r2SCAN+rVV10 predicts that a surface Hf atom (bonded to 5 O, and to Cl of the adsorbate; 0.9 Å below the adsorbate-free surface's top heavy atom) beside intact adsorbed TaCl5 on clean monoclinic HfO2(001) slab (areal coverage of 0.95 per square nanometer) (remark: the surface is metastable, as it has a lower form; at best metastable, as a reacted form is lower) has a smallest bonded Hf–O distance of 1.98 Å, a length of the longest hafnium–oxygen bond of 2.28 Å and a surface–adsorbate Hf–Cl bond length of 2.80 Å.